{"formula": "CuI", "sg": "Cmcm", "xc": "an optimally tuned hybrid with spin-orbit coupling", "calculated bandgap [eV]": 3.44, "lab value": "CuI (sphalerite, F-43m): band gap = 3.06 eV (298 K)"}
{"formula": "SnClF", "sg": "P21/m", "xc": "rev-vdW-DF2", "calculated bandgap [eV]": 3.05}
{"formula": "AlTaO4", "sg": "P2/c", "xc": "DFT-HSE06", "calculated bandgap [eV]": 5.31}
{"formula": "Ba2CaMoO6", "sg": "Fm-3m", "xc": "DD-r2SCANH with spin-orbit coupling", "calculated bandgap [eV]": 4.27}
{"formula": "Sr(HF2)F", "sg": "P4/nmm", "case": "start: r²SCAN", "xc": "GW (G₀W₀@r2SCAN)", "calculated bandgap [eV]": 11.67}
{"formula": "NaVMoO6", "sg": "P-1", "xc": "DFT-HSE06", "calculated bandgap [eV]": 4.40}
{"formula": "K2BaCl4", "sg": "I4/mmm", "xc": "DFT-HSE06", "calculated bandgap [eV]": 6.43}
{"formula": "Nb5W", "sg": "Cmmm", "xc": "B3LYP", "calculated bandgap [eV]": 0.00}